DFT results

When a surface Rh atom (bonded to 9 Rh, and to S of the adsorbate; 0.1 Å above the adsorbate-free surface's top heavy atom; one of 2 alike) beside reacted EtSH (split into C2H5S (on Rh) and H (on Rh)) on clean Rh(111) (areal coverage of 1.01 per square nanometer) is calculated with PBEsol ΔSCF on r2SCAN+rVV10 geometries (remark: its lab check passed, but had no case like this; other products may be lower), the Rh 3d5/2 binding energy (referenced to the Fermi level, calibrated to one measured line) is 307.02 eV and the Rh 3d5/2 BE shift from the substrate signal is -0.20 eV.